Computed values

* amorphous In-Ga-Zn-O (In:Ga:Zn = 2:1:2), O atom (bonded to 3 In and 1 Zn; 2.97 Å from the defect) at interstitial H (charge -1; as a hydroxyl; nearest metals In at 2.7 Å, Zn at 2.7 Å, Zn at 2.7 Å, Ga at 2.9 Å and Zn at 3.0 Å): r2SCAN (remark: not checked against measurements; a learned potential made the glass; metals trap two of the electrons, and in HSE06 such forms are almost never as stable as charge +1; includes a lasting rearrangement of the glass; without the cell's charged background, about 0.2 eV higher per unit of positive charge; with the core hole its sign may differ) initial-state ΔBE(O 1s) vs. the O mean in the defect-free film -0.56 eV, O 1s binding energy shift without final-state effects, relative to the same atom in the absence of the defect -0.02 eV
* Si-H cleavage by NH2O⁻(aq) in Si(SiH3)F2-H (cluster model for Si), with 3 extra explicit water molecules and 1 M etchant, via an associative route: ωB97M-V/C-PCM//B3LYP-D4 (remark: this method missed its lab check; the change with temperature is unreliable) log10 of the pseudo-first-order Eyring rate constant per bond in s⁻¹ at 80 °C and 1 mol/L etchant 3.6
* SiO2(101) (α-cristobalite, 4.9 single silanols/nm²), band of the bend of OH bonded to Hf and Si (mixed with the Si-O stretch of OH bonded to Si; bend of OH bonded to Si; 2 modes per cell) at the reacting site before the step Hf-O-H* + Hf(NMe2)4 → Hf-O-Hf(NMe2)3* + HNMe2 (earlier: HfCl4 binds at O-H and loses Cl as HCl, then H2O replaces the grafted group's Cl with OH, releasing HCl (three times)), A_cell = 1.6 nm²: r2SCAN+rVV10 (remark: not checked against measurements) I_IR per cell (E ⊥ surface) 16 km/mol
* diffusion of Cl along the fcc Au Σ5 (210)[001] symmetric tilt GB: RPBE (remark: the same calculation in r2SCAN missed its lab check) E_m(Cl_Au–V_Au) along [001] 0.46 eV
* Si2N2O [Cmc21], Cr on Si's site, charge 0, spin 1, about C1 symmetry, nucleus: Si with 1 O at 1.62 Å and 3 N at 1.72 Å, 3.06 Å from the atom with the most spin: r2SCAN on HSE06 geometries (remark: the isotropic part lacks core polarization) isotropic hyperfine constant a(²⁹Si) -13.3 MHz, anisotropic ²⁹Si hyperfine constant b (A∥ = a + 2b) -1.18 MHz
* Re single atom + V_S(top) + V_S(bottom), nearest pair, in free-standing 1T-PtS2 monolayer, at the top of the penetration barrier: r2SCAN+rVV10 distortion energy of the sheet 2.27 eV
* amorphous Na2Si2O5, reaction Na-O + H2 → Na-H + H-O of one molecule with one Na-O bond, at one 2.23 Å bond picked as typical, with the attacked Na bonded to 5 O, and the leaving O to 1 Si and 3 Na at angles of 97°, 97° and 134° to the bond: PBE0-D3(BJ) on r2SCAN+rVV10 geometries (remark: the same calculation in r2SCAN+rVV10 missed its lab check on reaction energies; a learned potential made the glass; other bonds change too; the search is unsure in glasses with a metal; the attacked bond doesn't fully break) ΔE_rxn (vs. free molecule + empty glass, negative = favourable) 1.53 eV
* RuAl [Pm-3m], vanadium diffusion by exchange with a vacancy, Al-site substitutional–vacancy pair, vacancy also on the Al site: optB86b-vdW on r2SCAN geometries (remark: the same calculation in r2SCAN missed its lab check; a lower, disordered structure isn't counted; a lower path may be missing; the vacancy wasn't relaxed in its final electronic state) E_a for diffusion at constant c_v 3.45 eV
* ordered Mg0.5Zn0.5O [Pmc2_1], Pb_Mg, ordered phase of the alloy: G0W0@r2SCAN + r2SCAN relaxation energies (remark: spin-orbit coupling matters here, and is left out; the host's gap may be too narrow; not converged with the cell's size; not checked against measurements) donor level (+/0) above E_v 2.29 eV
* MgO [Fm-3m], Li_Mg–V_O, charge 0, spin 1/2, about C4v symmetry, nucleus: O with 6 Mg at 2.09 to 2.13 Å, 2.09 Å from the atom with the most spin, mean of 4 alike: r2SCAN on HSE06 geometries e²qQ/h for ¹⁷O -0.55 MHz, atomic spin population (Voronoi partitioning) 0.023 electrons
* Cl-adsorbed GaAs(110) (θ = 13.3 Cl/nm², initially adsorbate-free surface), removal of one surface atom as GaCl3(g), A = 1.35 nm² per surface cell: HSE06//r2SCAN+rVV10 (remark: not checked against measurements; a rebuilt layer, which a real surface needn't reach; an upper bound) energy cost of removal at the easiest site found, with any ligands abstracted from the surface 0.27 eV
* amorphous TiSi2O6 network, one Ne atom, at one cell's bottleneck, in a ring of 3 Ti, 4 Si and 7 O atoms, centred 2.04 Å from the nearest atom of the undisturbed glass, closest contact Ne to O 2.32 Å: r2SCAN on r2SCAN+rVV10 geometries (remark: not checked against measurements; a learned potential made the glass) permeation activation energy E_P (maximum along the most favorable pathway through the glass, measured from the free gas) 0.47 eV, activation energy for diffusion, from the most stable site to the top of the easiest path through the glass 0.53 eV
* reaction Ru(PhEt)(chd)* → Ru(chd)* + PhEt* on Ru(0001) precovered with 7.5 O per nm², 1.59 nm² cell, PhEt: ethylbenzene, chd: 1,3-cyclohexadiene: r2SCAN+rVV10//rev-vdW-DF2 (remark: the same calculation in rev-vdW-DF2 missed its lab check on clean surfaces' barriers; any barrier to entering the layer is left out) E_TS − E(gas-phase reactant) -0.13 eV
* amorphous indium-gallium oxide (1:5 In:Ga), Ga atom (bonded to 4 O; 3.55 Å from the defect) at an O vacancy holding one H (charge -1; as H on metal; the missing O was bonded to 1 In and 2 Ga; nearest metals Ga at 1.7 Å, In at 1.9 Å, Ga at 2.1 Å, Ga at 3.1 Å and Ga at 3.6 Å): r2SCAN (remark: not checked against measurements; a learned potential made the glass; metals trap two of the electrons, and in HSE06 such forms are almost never as stable as charge +1; without the cell's charged background, about 0.2 eV higher per unit of positive charge; with the core hole its sign may differ) initial-state ΔBE(Ga 1s) vs. the Ga mean in the defect-free film -0.08 eV, Ga 1s binding energy shift without final-state effects, relative to the same atom in the absence of the defect -0.55 eV
* Zr-site co-substituted BaZrO3 perovskite (1 Al + 1 Nb, 8-f.u. cell), lowest-energy ordering found, stress-free, P4/m symmetry, pseudocubic a ≤ b ≤ c, single-domain clamped crystal at 0 K: LDA (remark: not checked against measurements; its symmetry isn't settled) ΔD/(ε_0 ΔE) along c between E = ±1 MV/cm 66.8, induced polarization ΔP_c (E ∥ c, 1 MV/cm) 5.82 μC/cm2, dielectric energy density at an applied field of 1 MV/cm in the c direction 2.81 J/cm³
* aqueous cleavage of the Si-N bond of Si(NH2)(OH)2-NHSiH3 (a cluster model of silicon nitride) by the HO2⁻ anion with its O-O bond intact, with 3 extra explicit water molecules and 1 M etchant, via an associative route: LC-ωPBE-D3(BJ)/SMD//B3LYP-D4 (remark: this method missed its lab check; a deeper minimum may come first, from which it would be higher; ωB97M-V's Si-N barriers are far below those from measured etch rates) ΔG‡(25 °C, largest rise from reactants or any earlier minimum) 38.6 kJ mol⁻¹, log10 of the pseudo-first-order Eyring rate constant per bond in s⁻¹ at 25 °C and 1 mol/L etchant 6.0
* the reaction Cu(hfac)2* → Cu(CF3C(O)CC(CF3)O)(hfac)* + H* on Al/Cu-terminated θ-CuAl2(101), hfac: hexafluoroacetylacetonate: r2SCAN+rVV10//rev-vdW-DF2 (remark: the same calculation in rev-vdW-DF2 missed its lab check; a bond is so stretched that an adsorbate may be little more than its pieces; the surface itself rearranges; the barrier may be far too high, as the path may not begin at the reactant's lowest pose; it probably has a faster way to split) forward activation barrier from the adsorbed reactant 1.72 eV
* gaseous MnCp(CO)(PF3), name: carbonyl(cyclopentadienyl)(trifluorophosphine)manganese: binary-encounter-Bethe (BEB) theory on G0W0 levels//ωB97X-D3(BJ) (remark: not checked against measurements; a ground state's spin is unsure) Maxwellian electron-impact ionization rate coefficient at T_e = 2 eV 9.2e-16 m³/s, Maxwellian electron-impact ionization rate coefficient at T_e = 3 eV 5.6e-15 m³/s, Maxwellian electron-impact ionization rate coefficient at T_e = 5 eV 3.1e-14 m³/s, Maxwellian electron-impact ionization rate coefficient at T_e = 10 eV 1.6e-13 m³/s
* bare Pt(111) slab, Si atom (in Cl3Si; bonded to 3 Cl, and to Pt of the surface) of the adsorbed product of the step SiCl4 → SiCl3* + Cl*, surface coverage 0.94 nm⁻²: r2SCAN ΔSCF on r2SCAN+rVV10 geometries (remark: not checked against measurements; the program warned about the relaxation's electronic state; the product may have lower forms) XPS chemical shift of Si 2p3/2 vs. Si bonded to 4 Cl in SiCl4(g) (adsorbate-free surface work function added) -3.00 eV, initial-state Si 2p3/2 binding energy shift (vs. Si bound to 4 Cl in gaseous SiCl4, work function of the adsorbate-free surface added) -0.46 eV, final-state (FS) term of the Si 2p3/2 CLS (ref. Si bound to 4 Cl in SiCl4 gas, adsorbate-free surface WF added) -2.54 eV
* gaseous C3F3, name: trifluoropropargyl radical: G0W0@ωB97X-D3(BJ)//ωB97X-D3(BJ) (remark: not checked against measurements) vertical ionization energy from occupied level 7 (counted from the HOMO, degenerate levels as one) 18.0 eV, vertical ionization energy from occupied level 8 (counted from the HOMO, degenerate levels as one) 18.5 eV, vertical ionization energy from occupied level 9 (counted from the HOMO, degenerate levels as one) 19.1 eV, vertical ionization energy from occupied level 10 (counted from the HOMO, degenerate levels as one) 20.3 eV, vertical ionization energy from occupied level 11 (counted from the HOMO, degenerate levels as one) 21.5 eV, vertical ionization energy from occupied level 12 (counted from the HOMO, degenerate levels as one) 23.6 eV
* SiHMe3 adsorbed on hydroxylated bixbyite In2O3(111), with 3.4 bridging OH per nm², molecular adsorption, coverage 0.56 nm⁻²: r2SCAN+rVV10 (remark: at best metastable, as a reacted form is lower in r2SCAN+rVV10) total Bader charge summed over the adsorbate atoms, net of nuclear charge -0.01 e, vacuum level shift ΔE_vac due to adsorption -0.10 eV
* elementary step NH2(ads) + O(ads) → NH(ads) + OH(ads) on D023-ZrAl3(110) (Al termination): RPBE//rev-vdW-DF2 (remark: not checked against measurements) reaction energy with each species adsorbed separately 0.64 eV
* O-site N with added H close to the a-SiO2/a-InGaZnO4 interface, a-InGaZnO4 side of interface 2, d = 1.1 Å: HISS (remark: one site in one model; a metastable level in HSE06; the glass itself may hold the carrier; the same calculation in HSE06 missed its lab check) E_t − E_v (+1/0), a-InGaZnO4 0.90 eV
* Mo3Si [Pm-3n], Cr3Si-type, (011)[100] shear, other stress components relaxed: RPBE (remark: not checked against measurements; in r2SCAN an instability sets in before the peak) γ_eng at τ_peak 28 %